First-principles data

LuVO3 (Pnma), at p = 10 GPa
functional: r²SCAN
computed VBM–CBM gap: 0.19 eV

CoZnAl2 (Cmcm)
functional: HSE03
computed VBM–CBM gap: 0.00 eV

Fe2CoMn3 (P2/m), at p = 12 GPa
functional: HSE06
computed VBM–CBM gap: 0.00 eV

ordered Cd0.5Hg0.5S (Pna21), ε_biax = -1.5% in the (001) plane
functional: HSE06
computed VBM–CBM gap: 1.27 eV